First-principles data

Compound	Symmetry	Theory	Result
Tb3Fe5O12	Ia-3d	r2SCAN+U	electric field gradient V_zz at O 3.13 ×10²¹ V/m²; EFG asymmetry (O) 0.72; absolute value of the nuclear quadrupole coupling constant of oxygen 1.94 MHz; highest O NQR frequency 0.536 MHz
HfTiMnIn	P4mm	r2SCAN	electric field gradient V_zz at Hf 1.50 ×10²¹ V/m²; EFG asymmetry (Hf) 0.00; absolute value of the nuclear quadrupole coupling constant of hafnium 122 MHz; highest Hf NQR frequency 26.2 MHz; electric field gradient V_zz at Ti 2.07 ×10²¹ V/m²; EFG asymmetry (Ti) 0.00